Computed values

| formula | space group | system | theory | remark | result |
|---|---|---|---|---|---|
| bare Pnma-NiSi(010) (shortest cell edge along b) | - | surface Si atom (bonded to 4 Ni and Si, and to Pt of the adsorbate; 0.2 Å above the adsorbate-free surface's top heavy atom) beside intact adsorbed Pt(MeCp)Me3, adsorbate coverage of 0.89 per nm² | RPBE ΔSCF on r2SCAN+rVV10 geometries | its lab check passed, but had no case like this; the thin slab distorts; the surface is metastable, as it has a lower form; partly dissociated, with a bond stretched by over 18%; at best metastable, as a reacted form is lower | Si 2p3/2 BE (vs. EF, one-point calibration to experiment) 98.96 eV; Si 2p3/2 chemical shift referenced to the substrate's own Si 2p3/2 line -0.72 eV |
| AlN(10-10) with NH2 and H coadsorbed one per site on all first-layer Al and N atoms respectively | - | band of the scissor of NH2 bonded to Al (3 modes per cell) at the reacting site before the step N-H* + Hf(NEtMe)4 → N-Hf(NEtMe)3* + HNEtMe, in-plane cell area of 0.9 nm² | r2SCAN+rVV10 | - | intensity-weighted ⟨ν̃_harm⟩ 1560 cm-1; harmonic wavenumber with deuterium substituted for hydrogen 1153 cm-1 |
| reaction of adsorbed cyclo[C(CHC)CHCHCHCHCH] with adsorbed O to adsorbed cyclo[C(CHC)CHCCHCHCH] and OH on Ru(10-11) | - | - | harmonic transition-state theory on optB88-vdW//rev-vdW-DF2 | the same calculation in rev-vdW-DF2 missed its lab check on barriers; close to its periodic image, so may depend on the cell's size | log10 of the forward rate constant in s⁻¹ at 200 °C, per site at unit coverages -5.7; log10 of the forward rate constant in s⁻¹ at 300 °C, per site at unit coverages -2.4; log10 of the forward rate constant in s⁻¹ at 400 °C, per site at unit coverages -0.1; base-10 logarithm of the per-site reverse rate constant in s⁻¹ at 300 °C and unit coverages 4.7 |
| paratellurite (tellurium dioxide) | - | interstitial Al, dopant-favourable growth limit, μ_Al − μ_Al(elemental) = -5.97 eV | r2SCAN with HSE06 band edges | a lower state may be missing; not checked against measurements | ΔEf(q = +3) with the Fermi energy at the VBM -3.09 eV; ΔEf(q = +2) with the Fermi energy at the VBM -0.62 eV; ΔEf(q = +1) with the Fermi energy at the VBM 1.42 eV; formation energy ΔEf with the Fermi level at the center of the bandgap 3.16 eV |
| zinc-blende InP | F-43m | vacancy of In, charge -2, spin 1/2, about C3v symmetry, nucleus: In with 4 P at 2.51 to 2.59 Å, 4.9 Å from the atom with the most spin, mean of 6 alike | PBEsol on HSE06 geometries | the isotropic part lacks core polarization | ¹¹⁵In isotropic hyperfine constant -8.64 MHz; b(¹¹⁵In) (A∥ = a + 2b) 0.17 MHz |
| a-InGaO (In:Ga = 3:1) | - | mean spectrum of 8 random O atoms, pristine, quenched model 4, 1 eV broadening, energies calibrated against the measured ZnO peak | LAK with a full core hole on r2SCAN geometries | such values missed their lab check; a learned potential made the glass | rising-edge energy at 0.25 Mb in the O K-edge absorption spectrum 531.77 eV; spectral centroid Ec of the oxygen K-edge absorption in the range 528 to 548 eV 538.47 eV; O K-edge NEXAFS peak position (1st of 2) 533.7 eV; O K-edge NEXAFS peak energy (2nd peak out of 2) 538.1 eV |
| CH3CH(CH3)NCHCH3 adsorbed on Si-terminated CoSi2(111) | - | - | detailed balance with unit sticking on r2SCAN+rVV10//rev-vdW-DF2 | the same calculation in rev-vdW-DF2 missed its lab check on binding energies | log10(k_des/s⁻¹) at 200 °C 4.1; log10(k_des/s⁻¹) at 300 °C 6.7; log10(k_des/s⁻¹) at 400 °C 8.5 |
| the reaction WO2Cl2* + SiCl3* → WO2Cl* + SiCl4* on Si-terminated tetragonal WSi2(112) | - | - | rev-vdW-DF2 | this method missed its lab check; a lower path, on which other bonds change too, may exist; a much lower path may exist; further bonds break past the saddle | barrier height from the separately adsorbed reactants 1.50 eV |
| the gas-phase dissociative electron attachment e⁻ + HfCl3(NiPr2) → HfCl2(NiPr2)⁻ + Cl | - | - | r2SCAN-D4//ωB97X-D3(BJ) | not checked against measurements | thermochemical threshold Eth(0 K) 4.76 eV |
| a-HfO2 with a surface OH coverage of 6.7 per nm² | - | reaction C4H10O3P* + H2O → BuPO3H2 + OH* at a full inhibitor layer of butylphosphonic acid (bound by BuPO3H2 + OH* → PC4H10O3* + H2O; 3.3 per nm²), 1.19 nm² supercell, gas pressure 10 Pa | transition-state theory on optB88-vdW//r2SCAN+rVV10 | r2SCAN+rVV10 missed its lab check on layers' densities and losses; one patch of a glass that a learned potential made; the saddle may be that of another motion | log10 kr (reverse reaction, kr in s⁻¹) at 250 °C 11.8; decadic logarithm of the reaction probability per incident molecule at 250 °C -16.9 |
| Cl adatom on W(110) | - | - | DFT (PBEsol) | not checked against measurements | adsorption energy relative to the free atom (negative = bound) -4.512 eV |
| BHN(CH3)2* → BN(CH3)2* + H* on Mo(110) | - | - | harmonic transition-state theory on optB88-vdW//rev-vdW-DF2 | the same calculation in rev-vdW-DF2 missed its lab check on barriers | log10 kf(200 °C) in s⁻¹ 10.0; log10 kf(300 °C) in s⁻¹ 10.6; log10 kf(400 °C) in s⁻¹ 11.0; base-10 logarithm of the per-site reverse rate constant in s⁻¹ at 300 °C and unit coverages 9.8 |
| interstitial H in a stack of amorphous Ta2O5 sandwiched between TiN(001) electrodes | - | at interface 1, 5.7 Å from the electrode's outer plane, in amorphous Ta2O5, 8.6×10¹³ per cm² | HSE06 hybrid DFT | one site in one model | charge state of the defect when the electrode sets the Fermi level -1 e; defect-induced gain in Bader electrons of the electrode -0.28; shortest bond length of the H atom, to Ta 1.92 Å; Bader charge of the H atom -0.40 e |
| bare (111)-oriented gold surface | - | ordered monolayer of the phosphonic acid C12H27O3P (R-PO(OH)2 → RPO3H* + ½ H2, R = dodecyl), surface density 3.92 molecules per nm², 2 in each cell | r2SCAN+rVV10 on rev-vdW-DF2 geometries | this kind of calculation missed its lab check; such changes were mostly too negative; without the herringbone reconstruction | WF shift vs. uncoated substrate -0.97 eV |
| α-PbO2-type TiO2 with 1 Ge for Ti in 8 formula units | - | stress-free, space group C2 | HSE06 on r2SCAN+rVV10 geometries | not checked against measurements; the α-PbO2-type cell's phonons weren't tested | calculated energy band gap 3.91 eV |
| the gas-phase dissociation GaMe2(NHMe) → GaMe(NHMe) + CH3 | - | - | r2SCAN-D4//ωB97X-D3(BJ) | not checked against measurements | dissociation energy at 0 K 3.02 eV |
| Cu adatom on Al-terminated θ-CuAl2(110) | - | terminating atoms displaced, lowest energy found at the periodicity of the truncated bulk | DFT (PBEsol) | the same calculation in r2SCAN missed its lab check on pure metals' adatoms | hopping barrier along [1-11] 0.60 eV; Q∥ (E_f + Em) for diffusion parallel to [1-11], stoichiometric crystal at 300 °C 1.13 eV; migration energy barrier transverse to [1-11] 0.68 eV; effective diffusion barrier across [1-11], formation energy plus migration barrier, stoichiometric crystal at 300 °C 1.21 eV; energy barrier for migration transverse to [1-11] from the lowest metastable minimum on the path 0.64 eV |
| an antiparallel bilayer of MgCl2 on H-MoTe2 in AbA CbA stacking | - | sites lettered from the bottom, anions in capitals, strained to a common lattice | r2SCAN+rVV10 | not checked against measurements | valence band edge Ev(K) relative to the vacuum above the top surface -4.932 eV; fraction of the VBM probability density in layer 1 from the bottom 100 %; fraction of the VBM probability density in layer 2 from the bottom 0.00 %; energy of the conduction band bottom at K with the top-side vacuum level set to zero -3.811 eV; layer-projected weight of the conduction band minimum (CBM) on layer 1 from the bottom 100 %; layer-projected weight of the conduction band minimum (CBM) on layer 2 from the bottom 0.00 % |
| aluminum | - | Pd-vacancy complex, lowest-energy structure on the migration pathway | RPBE | a rival form or path lies close; the same calculation in PBEsol missed its lab check | V_rel -9.8 Å³ |
| gas-phase DEA reaction SbOBr3 + e⁻ → SbBr3⁻ + O | - | - | r2SCAN-D4//ωB97X-D3(BJ) | not checked against measurements | thermochemical threshold Eth(0 K) 0.40 eV |
| reaction Rh(cod)(Cp)* + H* → Rh(cod)* + CpH* on Rh(111) | - | cod: 1,5-cyclooctadiene | harmonic transition-state theory on RPBE//rev-vdW-DF2 | the path may rise further; only an estimate, as no saddle converged | log10 of the forward rate constant in s⁻¹ at 200 °C, per site at unit coverages 3.6; log10 of the forward rate constant in s⁻¹ at 300 °C, per site at unit coverages 5.2; log10 of the forward rate constant in s⁻¹ at 400 °C, per site at unit coverages 6.3; base-10 logarithm of the per-site reverse rate constant in s⁻¹ at 300 °C and unit coverages -1.8 |
| La3Pd4 | R-3 | structure optimized with r2SCAN | r2SCAN meta-GGA | - | mean Fermi velocity vF 3.32 ×10⁵ m/s |
| hexagonal La2O3 | P-3m1 | C on O's site, charge -1, spin 1/2, on the O site with 6 La at a mean 2.73 Å, about D3d symmetry, nucleus: O with 4 La at 2.35 to 2.48 Å, 4.6 Å from the atom with the most spin, mean of 6 alike | HSE06 hybrid DFT | - | isotropic hyperfine parameter a for ¹⁷O 0.36 MHz; ¹⁷O anisotropic HFCC A_aniso (A∥ = A_iso + 2A_aniso) -0.15 MHz; nuclear quadrupole coupling constant of ¹⁷O -0.56 MHz; η 0.00; spin density integrated over the atom's Voronoi cell 0.000 electrons |
| elementary step (CH3)3CNH2* → (CH3)3CNH* + H* on the N-terminated (10-11) surface of ε-phase TaN | - | - | RPBE//rev-vdW-DF2 | not checked against measurements | ΔE_rxn (species adsorbed separately) -0.76 eV |